Q: What does HSE06 give for BaPdGaSi2 (space group I4mm)?
A: The average volume per atom is 20.6 Å³ per atom.

Q: What does PET-OMat-S+D3(BJ) (machine-learned potential) give for W3MoS2Se6 (space group #156) (+1.5% biaxial (0001) strain at constant perpendicular cell length)?
A: The energy difference ΔE with respect to the unstrained lattice is 6.365 meV per atom and the average in-plane stress (tensile positive) is 3.412 GPa.

Q: What does vdW-DF-cx give for La2CdO2 (space group #139)?
A: The compression modulus is 62 GPa.

Task: estimate the GGA-PBEsol result for Sn2AsS (space group #166) (-2.4% axial strain in the [11-20] direction).
Answer: near-Fermi-level density of states (DOS, window half-width ≈ 0.2 eV) 0.505 states/eV per atom, ⟨v_F⟩ 6.879 10⁵ m/s and uniaxial stress (tension positive) -1.191 GPa

Q: What does r²SCAN give for ZnCdSSe (space group Cm) (-1% biaxial strain in the (001) plane)?
A: The lattice constant a is 14.97 Å, the unit-cell parameter b is 4.008 Å, the c is 7.124 Å, the density is 5.045 g/cc, the avg. NN distance r_NN is 2.417 Å and the shortest bond length from S to its first coordination sphere is 2.318 Å.

Q: What does PET-MAD-S 1.6 (machine-learned potential) give for Ga6AlAs7 (space group #160)?
A: The formation enthalpy is -0.47 eV per atom.

Task: estimate the SevenNet-l3i5 (machine-learned potential) result for Zn2Sn2AsBi3 (space group #5).
Answer: Debye temperature from elastic constants 121.9 K

Task: estimate the r²SCAN result for Ag2In2SeS3 (space group C2).
Answer: calculated min. direct gap 0.723 eV

Task: estimate the GGA-PBEsol result for Ag2B (space group Pnnm).
Answer: near-Fermi-level density of states (DOS, window half-width ≈ 0.2 eV) 0.422 states/eV per atom

Q: What does GAM give for ZnAl4As4S (space group #160)?
A: The effective mass of electrons is 0.14 m_0.

Task: estimate the GGA-PBEsol result for LaPt (space group P63/mmc).
Answer: ρ_0λ within the basal plane 18.84 10⁻¹⁶ Ω m² and ρ_0λ along c 10.20 10⁻¹⁶ Ω m²

Q: What does r²SCAN give for Zr2AgIn (space group #123)?
A: The near-Fermi-level density of states (DOS, window half-width ≈ 0.2 eV) is 0.787 states/eV per atom, the ⟨v_F⟩ is 3.588 10⁵ m/s, the ħω_p (directional average) is 4.248 eV, the ab-plane unscreened plasma frequency is 4.636 eV, the free-carrier plasma energy in the c direction is 3.340 eV and the ⟨ρλ⟩ (orientational average) is 12.86 10⁻¹⁶ Ω m².

Task: estimate the GGA-PBEsol result for SrF2 (space group #62).
Answer: Voigt–Reuss–Hill shear modulus 25.60 GPa, VRH Young's modulus 68.52 GPa, Poisson's ratio (Voigt–Reuss–Hill average) 0.338, polycrystalline longitudinal sound velocity 4.678 km s⁻¹ and transverse elastic wave velocity in the polycrystal 2.314 km s⁻¹
In experiments on SrF2 (Fm-3m), the Young's modulus is 85 GPa (single crystal) and the Poisson's ratio is 0.287 (300 K, Hill average of single-crystal elastic constants). In experiments on SrF2 (fluorite, Fm-3m), the shear modulus is 34.95 GPa (298 K, Hill average of single-crystal constants, ultrasonic pulse), the longitudinal speed of sound is 5.248 km/s (295 K, Hill average of single-crystal constants, ultrasonic pulse) and the transverse speed of sound is 2.844 km/s (300 K, Hill average of single-crystal constants, ultrasonic pulse).

Q: What does r2SCAN+D3(BJ) give for HfTiSe4 (space group #10) (-2% equibiaxial strain in (100))?
A: The longest center-to-vertex distance in the Ti coordination polyhedron is 2.562 Å and the strain perpendicular to the (100) plane is 0.984 %.

Task: estimate the r2SCAN+SOC result for Ba2SbBr (space group R-3m).
Answer: calculated band gap 1.09 eV

Q: What does r2SCAN+SOC give for Au2HgGeTe4 (space group #121)?
A: The average volume per atom is 31.5 Å³ per atom.

Task: estimate the SOGGA result for PtNi3 (space group #166).
Answer: near-Fermi-level density of states (DOS, window half-width ≈ 0.2 eV) 1.590 states/eV per atom, ⟨v_F⟩ 2.693 10⁵ m/s, spin polarization near the Fermi level -76.84 % and largest on-site spin moment 0.714 Bohr magnetons

Q: What does PET-OMAD-S (machine-learned potential) give for Na3TeF (space group #221) (+3.6% axial strain in the [111] direction)?
A: The average volume per atom is 20.9 Å³ per atom.

Q: What does r²SCAN give for VHfCN (space group I-4m2)?
A: The density is 9.981 g/cc, the avg. NN distance r_NN is 2.137 Å, the lattice constant a is 4.390 Å, the c is 8.819 Å and the mean bond length between the V site and its 6 nearest neighbours is 2.202 Å.

Task: estimate the GGA-PBEsol result for CaAuPdGe2 (space group #119).
Answer: calculated band gap 0.00 eV

Q: What does r²SCAN give for ZrVRu2 (space group #123)?
A: The density is 9.253 g/cc, the avg. NN distance r_NN is 2.717 Å, the V–neighbour distance averaged over the 8 closest atoms is 2.717 Å and the Zr–neighbour distance averaged over the 8 closest atoms is 2.717 Å.

Task: estimate the GGA-PBEsol result for MgZn2S3 (space group #160).
Answer: calculated min. direct gap 2.310 eV

Task: estimate the r²SCAN result for Sc2SSe2 (space group Immm).
Answer: formation enthalpy -2.02 eV per atom

Q: What does r²SCAN give for K2TlAsBr6 (space group #146)?
A: The formation enthalpy is -1.27 eV per atom.